Simulation summary

At the r2SCAN level, the (101) surface of V₃W₂Al intermetallic (P4/mmm) (11.7 Å film) shows an electron work function of 3.74 eV.
According to HSE06, a neutral Ru-on-Hf antisite defect (site 2 of 3) in Hf₅ZrRu₆ intermetallic (Cmmm) (36-atom cell) (remark: doubtful: the run may have ended in a false, metastable or unconverged electronic or spin state) has a density of states within about 0.4 eV of the Fermi energy of 0.259 states/eV per atom.
At the WC level, the (110) surface of AlNbO₄ (aluminum niobate) (C2/c) (8.6 Å film) shows an electron affinity (EA) of 4.27 eV.
According to PBEsol0, epsilon-FeSi (P213) has a calculated largest energy gap near the Fermi level of 2.135 eV and a calculated HOMO-LUMO energy gap ΔEHL of 2.135 eV. Measurements on it find a band gap of 0.06 eV (B20, approximate value).
According to HISS, the (001) surface of hafnium zirconium copper silicide (HfZrCuSi₄) (Cmcm) (3.7 Å film) (remark: doubtful: it includes the strain energy of another functional's geometry) has a surface energy σ of 1.67 J/m^2.
According to PBEsol, Hf at the Ti position in 1T-titanium disulfide (1 in 9) (remark: doubtful: it includes the strain energy of another functional's geometry) has a substitution energy of -0.62 eV.
According to LDA, a neutral native N interstitial in tantalum vanadium nitride (TaVN) (P3m1) (27-atom cell) has a density of states within about 0.4 eV of the Fermi energy of 0.579 states/eV per atom.
At the r2SCAN level, a neutral native Al interstitial in Au₃GaAl₂ intermetallic (P2₁/m) (24-atom cell, from the pure elements) shows an energy of formation of 1.43 eV.
According to LDA, a neutral Ni-on-Pd antisite in HfPdNiAl (P-6m2) (32-atom cell) has a density of states within about 0.4 eV of the Fermi energy of 0.565 states/eV per atom.
At the PBEsol level, lanthanum copper silicide (La₂CuSi₂) (C2/m) shows a formation enthalpy of -0.68 eV atom⁻¹.
At the HSE06 level, As at the Te position in Pt₂Se₃Te (P2/m) (1 in 4) shows a density of states within about 0.4 eV of the Fermi energy of 0.139 states/eV per atom.
According to r2SCAN, CoPt₄Ni₄ intermetallic (I4/mmm) has a density of states within about 0.4 eV of the Fermi energy of 1.015 states/eV per atom, a spin polarization near the Fermi level of -57.73 % and a maximum spin magnetic moment on a single atom of 2.149 μB.
At the HSE06 level, Na at the Sc position in scandium carbide (Sc₄C₃) (I4̄3d) (1 in 16) shows a calculated largest energy gap near the Fermi level of 0.982 eV and a calculated HOMO-LUMO energy gap ΔEHL of 0.000 eV.
According to rev-vdW-DF2, Ba2CuO3 (Immm) has a density of states within about 0.4 eV of the Fermi energy of 0.127 states/eV per atom.
According to vdW-DF-cx, Hf at the Y position in YNaPO₄F (C2/m) (1 in 4) has a total spin moment ms of the cell of 1 μB.
According to PBEsol, zirconium titanium tin oxide (Zr₄Ti₃SnO₁₆) (Pmm2) (remark: doubtful: the cell and its end members may not have kept one structure) has an alloy formation enthalpy from the Pmma parent compounds ZrTiO₄ and ZrSnO₄ of 2.669 meV atom⁻¹.
At the evGW0@PBEsol level, a neutral Ge-on-Si antisite defect (site 2 of 5) in GeSi₇ (Pmma) (32-atom cell) shows a calculated largest energy gap near the Fermi level of 0.721 eV and a calculated HOMO-LUMO energy gap ΔEHL of 0.721 eV.
At the HSE06 level, Ni2P2O7 (C2/m) (remark: not the ground state) shows a maximum spin magnetic moment on a single atom of 1.787 μB.
At the LDA level, Pd at the Ni position (11-fold site) in Ni₂Sn intermetallic (P6₃/mmc) (1 in 24) (remark: doubtful: it includes the strain energy of another functional's geometry) shows a substitution energy of 0.01 eV.
According to r2SCAN, the (100) surface of gallium aluminum arsenide (GaAlAs₂) (Imm2) (9.3 Å film) has a surface energy σ of 0.34 J/m^2.
At the PBEsol level, the (100) surface of cesium vanadium fluoride (Cs₂VF₄) (I4/mmm) (4.2 Å film) (remark: not the ground state) shows a maximum spin magnetic moment on a single atom of 2.267 μB.
According to HSE06, the (112̄0) surface of strontium zinc silicide (SrZnSi) (P6₃/mmc) (6.4 Å film) (remark: doubtful: it includes the strain energy of another functional's geometry) has a surface energy σ of 1.07 J/m^2.
At the HSE06 level, the (010) surface of GeSiO₄ (Cmmm) (9.2 Å film) shows an E_vac − E_VBM of 8.71 eV.
At the HISS level, TaPt₂ intermetallic (Pnma) shows a density of states within about 0.4 eV of the Fermi energy of 0.372 states/eV per atom.